gaseous NBr3 was studied in PBE0-D3(BJ), where its interatomic distance between the central nitrogen atom and the bromine atom of the ligand equals 1.905 Å, its IAO net atomic charge on the central nitrogen atom equals -0.42 e and its net atomic charge of the central nitrogen atom by Bader partitioning equals -0.51 e.